Calculated properties

HfO2 [Pca21], Al on Hf's site next to Ta on Hf's site, charge -1, spin 1/2, about C1 symmetry by DFT-HSE06 (remark: the electron may be partly the host's own) → net spin on all the Al atoms 0.00 electrons, net spin on all the Hf atoms 0.06 electrons, net spin on all the O atoms 0.23 electrons, net spin on all the Ta atoms 0.71 electrons
3C-SiC [F-43m], Al on Si's site next to a vacancy of C, 3C polytype, charge 0, spin 1/2, about Cs symmetry by PBEsol on HSE06 geometries (remark: another electronic state than HSE06's) → net spin on all the Al atoms 0.00 electrons, net spin on all the C atoms 0.26 electrons, net spin on all the Si atoms 0.74 electrons
wurtzite AlN [P63mc], Hf on Al's site next to Y on Al's site, charge 0, spin 1/2, about C1 symmetry by PBEsol on HSE06 geometries → net spin on all the Al atoms 0.21 electrons, net spin on all the Hf atoms 0.28 electrons, net spin on all the N atoms 0.32 electrons, net spin on all the Y atoms 0.20 electrons
theta-Al2O3 [C2/m], F on O's site next to F on O's site, charge -1, spin 1/2, on the O site with 3 Al at a mean 1.83 Å and the O site with 3 Al at a mean 1.79 Å, about C1 symmetry by PBEsol on HSE06 geometries → net spin on all the Al atoms 0.67 electrons, net spin on all the F atoms 0.04 electrons, net spin on all the O atoms 0.29 electrons